Calculated properties

Task: estimate the r2SCAN meta-GGA result for Lu12Mo4Fe18CoAl (space group P-3m1).
Answer: shear modulus of elasticity 55 GPa and E-modulus 142 GPa